DFT results

YCu2BiO2Se2 [Cmm2], Cmm2 order
functional: HSE06
heat of formation: -1.46 eV/atom

C10H10Cl4N2Zn [P2_1/c, No. 14]
functional: r²SCAN+D3(BJ)
heat of formation: -0.35 eV/atom

Ag14CoIr [Cmmm, No. 65]
functional: HSE06
remark: doubtful: it includes the strain energy of another functional's geometry
heat of formation: 0.14 eV/atom

MgHgTe2 [Pmn21]
functional: PBEsol+D3
remark: doubtful: it includes the strain energy of another functional's geometry
heat of formation: -0.41 eV/atom

La4Zn3Cu [Pmm2]
functional: r2SCAN
heat of formation: -0.25 eV/atom

Cu3NiPt3Sn [Amm2, No. 38]
functional: SevenNet-l3i5 (machine-learned potential)
heat of formation: -0.19 eV/atom

Ir2NiPt [P4/mmm, No. 123]
functional: HSE06
heat of formation: 0.14 eV/atom

Mg2PbTe4Zn [Cm, No. 8]
functional: PBEsol
heat of formation: -0.51 eV/atom

anatase-type O2Sn [I4_1/amd, No. 141]
functional: MACE-MPA-0 (machine-learned potential)
heat of formation: -1.75 eV/atom
measured: O2Sn (tetragonal, P42/mnm): formation enthalpy = -577.63 kJ/mol (298 K)

AsGeRh2 [Pmc2_1, No. 26]
functional: MACE-MPA-0 (machine-learned potential)
heat of formation: -0.54 eV/atom

GaInMgO4 [R3m, No. 160]
functional: RPA@r²SCAN
heat of formation: -2.30 eV/atom

MgRhSc2 [P4/mmm, No. 123]
functional: LDA
remark: doubtful: it includes the strain energy of another functional's geometry
heat of formation: -0.51 eV/atom

Ni4RuTa [F-43m, No. 216]
functional: LDA
remark: doubtful: it includes the strain energy of another functional's geometry
heat of formation: -0.20 eV/atom

MoSn2 [Fddd, No. 70]
functional: LDA
remark: doubtful: it includes the strain energy of another functional's geometry
heat of formation: -0.01 eV/atom

BNi2 [I4/mcm, No. 140]
functional: BEEF-vdW
heat of formation: -0.27 eV/atom
measured: formation enthalpy = -63.8 kJ/mol (tetragonal, 298 K)

AgAu2Pd4 [C2/m, No. 12]
functional: LDA
remark: doubtful: it includes the strain energy of another functional's geometry
heat of formation: -0.03 eV/atom